{"formula": "BiAu₂Cs₄P", "sg": "No. 38", "xc": "hybrid DFT (HSE06)", "computed VBM–CBM gap [eV]": 1.49}